Computed values

1. ferroelectric orthorhombic HfO$_2$, La$_{\mathrm{Hf}}$-Ta$_{\mathrm{Hf}}$ complex, charge -3, spin 1/2, about C1 symmetry, nucleus: Hf with 7 O at 2.05 to 2.20 Å, 3.44 Å from the atom with the most spin: PBEsol on HSE06 geometries (remark: hardly checked against measurements for such a metal; the electron may be partly the host's own; the isotropic part lacks core polarization) isotropic ¹⁷⁷Hf hyperfine coupling a 32.2 MHz, axial ¹⁷⁷Hf hyperfine coupling b (A∥ = a + 2b) -0.73 MHz